Si, neutral vacancy, 32-atom cell by SCC-DFTB (tight binding) => theoretical largest energy gap near the Fermi level 0.995 eV, theoretical ε(lowest unoccupied) − ε(highest occupied) 0.000 eV [lab value: undoped Si (crystalline, Fd-3m): band gap 1.1 eV]
2H-TaS₂ (space group P6₃/mmc), 2D form, 5 layers by DFT-LDA => theoretical band gap 0.00 eV
Sn3ZnO4 (space group Pmm2) by PBE+D3(BJ) => lowest optical phonon frequency at Γ (imaginary shown as negative) 59.10 cm⁻¹
monoclinic InGaN₂ (space group C2/m) by DFT-LDA (remark: doubtful: the gap is so narrow that the bands may be inverted) => hole conductivity effective mass (directional harmonic mean) 0.605 m_e
hexagonal TaWSe₄ (space group P-6m2) by RPBE => near-Fermi-level density of states (DOS, window half-width ≈ 0.4 eV) 0.362 states/eV per atom
orthorhombic Ni₂GaAs (space group Pmn2₁) by MACE-MPA-0 (machine-learned potential) => cell volume per atom 13.9 Å³ per atom
GaSe, 2D form, under +2% of biaxial strain in its plane by r2SCAN meta-GGA => electron affinity 3.88 eV
monoclinic Ta₄NbVC₄ (space group C2/m) by r2SCAN meta-GGA => near-Fermi-level density of states (DOS, window half-width ≈ 0.4 eV) 0.360 states/eV per atom
monoclinic Hf₃ZrS₅Se₃ (space group Pm), neutral vacancy on the sulfur sublattice (site 4 of 5), 36-atom cell, from the pure elements by PBE+D3(BJ) => energy of formation 3.65 eV
HgSbS₃, 2D form by PBEsol+D3 => hole conductivity effective mass (directional harmonic mean) 0.430 m_e
trigonal Cd₃Hg₃SSe₅ (space group P3m1), neutral antisite sulfur on the selenium sublattice (site 1 of 5), 36-atom cell, from the pure elements by DFT-LDA (remark: doubtful: it includes the strain energy of another functional's geometry) => energy of formation -0.06 eV
monoclinic GeSiO₄(010) (space group Pc), 7.1 Å film by DFT (PBE) => ionization potential 7.98 eV
Zn4SO3 (space group P-43m) by DFT (PBE) => cell volume per atom 14.1 Å³ per atom
Sn3V2O8 (space group C2) by rev-vdW-DF2 => cell volume per atom 15.5 Å³ per atom
trigonal MgZn₃O₄(11-20) (space group P3m1), 4.8 Å film by HSE06@PBE => ionization potential 7.22 eV
orthorhombic HfPtGe₂(100) (space group Pmn2₁), 7.7 Å film by PET-OMAD-S (machine-learned potential) => surface formation energy 1.45 J m⁻²
hexagonal InAl₃C₃ (space group P-6m2), nitrogen substitutional on carbon (5-fold site), 4.76% N by DFT-LDA => unit cell dimension a 3.369 Å, c-axis length 9.375 Å, ⟨d_NN⟩ (dopant site, 5-fold coordination) 2.036 Å, change in average atomic volume -0.659 %
NaHS, (100) film, about 11 Å thick (on the ordered crystal's own axes), with Li for the outermost Na by DFT-LDA => electron affinity 3.13 eV
TiO₂(B) (space group C2/m), (100)-oriented surface, 11.7 Å film by rigid-ion Morse (force field) => surface formation energy 1.27 J m⁻² [lab value: TiO2 (rutile, P42/mnm): mean surface energy 2.2 J/m² (surface enthalpy)]
Mo2S3Te, sheet by RPBE => electron affinity 3.87 eV
trigonal Hf₂ZrCN₂ (space group P-3m1) by DFT (PBEsol) => near-Fermi-level density of states (DOS, window half-width ≈ 0.2 eV) 0.276 states/eV per atom
tetragonal Pb₂TiVO₆ (space group P4/mmm) by LAK (remark: doubtful: it includes the strain energy of another functional's geometry) => E_f -2.35 eV per atom
Cs3KPd2Cl8 (space group Fmmm) by PET-OMAD-S (machine-learned potential) => B_0 12 GPa
trigonal PtPBr (space group P3m1), 2D form, 1 layer by DFT-LDA (remark: doubtful) => electron affinity 4.65 eV